Computed values

[LDA] 3R-AgInO2, Rh on the In site (Rh_In), 1/7 substitution (remark: doubtful: it includes the strain energy of another functional's geometry): substitution energy E_sub = 2.0 eV
[r2SCANh] orthorhombic Sc4In3N7 in Imm2, C on the N site (C_N) (site 3 of 7), 1/14 substitution (remark: doubtful): M_tot per cell = 0.500 μB, largest local magnetic moment (spin contribution) = 0.202 μB
[CHGNet 0.3.0 (machine-learned potential)] triclinic ordered WAl0.75In0.25O4 in P-1: VRH shear modulus G = 60.45 GPa, Hill-averaged Young's modulus = 162.9 GPa, highest phonon frequency at q = 0 for the cell used in the calculation = 788.4 1/cm, mixing enthalpy with respect to I41/a WAlO4 and I41/a WInO4 = 17.40 meV per atom, Poisson's ratio (Hill) = 0.348, longitudinal sound velocity vl (polycrystalline) = 5.952 km/s
[vdW-DF-cx] orthorhombic InCu3O2 in Cmce, (110)-oriented surface, 6.9 Å thick film: E_vac − E_VBM = 4.6 eV
[r2SCAN+D3(BJ)-ATM] tetragonal Li8N2Te in I41md, As on the Te site (As_Te), 1/4 substitution (remark: doubtful: the moment doesn't fit the electron count, so bands are partly filled on this k-mesh): M_tot per cell = 0.668 μB, largest local magnetic moment (spin contribution) = 0.090 μB
[r²SCAN] hexagonal Zr6FeSn2 in P-62m: V/N = 21 Å³/atom
[r²SCAN] rhombohedral SnGe3Si10 in R3m, neutral Sn-on-Si antisite defect (Sn_Si) (site 9 of 10), 42-atom supercell, referenced to the pure elements: E_f = 0.4 eV
[r²SCAN] tetragonal Mg2Sc3Cu in P4/mmm: cell length a = 3.278 Å, unit-cell parameter c = 11.90 Å, density = 3.207 g/cc, ⟨dNN⟩ = 2.980 Å, minimum distance between any two atoms = 2.786 Å
[PBEsol] BaAg3In in I4mm: calculated energy band gap = 0.0 eV
[HSE06] monoclinic SrZrAs2O8 in C2/m: cell length a = 8.579 Å, b-axis lattice constant = 5.595 Å, unit-cell parameter c = 7.624 Å, density = 4.145 g/cc, cell angle beta (conventional cell) = 91.25 deg
[HSEsol] tetragonal Rb2MgCl2Br2 in I4/mmm, (100)-oriented surface, 12.5 Å thick film: calculated energy band gap = 4.8 eV
[r²SCAN] monoclinic ordered Mg0.125Cd0.75Hg0.125Te in Pm, Br on the Te site (Br_Te) (site 7 of 8), 1/16 substitution: cell length a = 8.037 Å, b-axis lattice constant = 4.660 Å, unit-cell parameter c = 15.37 Å, ⟨dNN⟩ (dopant site, 4-fold coordination) = 2.957 Å, change in average atomic volume = 0.945 %